Calculated properties

At the HSE06+D3(BJ) level, orthorhombic ordered Si<sub>0.5</sub>Ge<sub>0.5</sub>O<sub>2</sub> (#20) (remark: doubtful: it includes the strain energy of another functional's geometry) shows a formation energy referenced to the P41212 phases of SiO<sub>2</sub> and GeO<sub>2</sub> of 8.359 meV per atom.